## Ni9O10 in P-1
r²SCAN+U+rVV10 results
magnetic moment: 0.0 μB per atom

## spinel Cu2GeO4 in I41/amd
hybrid DFT (HSE06) results
magnetic moment: 0.0 μB per atom

## Cs2Mn3S4 in Ibam
r²SCAN+U results
magnetic moment: 0.0 μB per atom

## AgCO2 in P2_1/c
DFT (r2SCAN) results
magnetic moment: 0.0 μB per atom

## Sc4V23CuGe24 in C2
DFT (r2SCAN) results
magnetic moment: 0.0 μB per atom

## Sc4Sb2O in I4/mmm
r²SCAN+rVV10 results
magnetic moment: 0.0 μB per atom

## Ra2ErO3Cl in P4/nmm
DFT (r2SCAN) results
remark: 4f moments left out
magnetic moment: 0.0 μB per atom

## ordered Cd0.2Zn0.8Se in I-4
DFT (r2SCAN) results
magnetic moment: 0.0 μB per atom

## Y3InN2 in P63/mmc
DFT-LDA results
magnetic moment: 0.0 μB per atom

## La3GaSeBr2 in P4/mmm
r²SCAN+rVV10 results
magnetic moment: 0.0 μB per atom

## KCaI3 in Cmcm
DFT (r2SCAN) results
magnetic moment: 0.0 μB per atom

## HfCoP in Pnma
DFT (r2SCAN) results
magnetic moment: 0.0 μB per atom

## FeB-type YNi in Pnma
DFT (r2SCAN) results
magnetic moment: 0.0 μB per atom

## Cu2TiTe3 in C2/m
r²SCAN+rVV10 results
magnetic moment: 0.0 μB per atom

## BiTiRuO6 in P312
DFT (r2SCAN) results
magnetic moment: 0.0 μB per atom

## Cu2MgO3 in Pmmn
r²SCAN+U results
magnetic moment: 0.0 μB per atom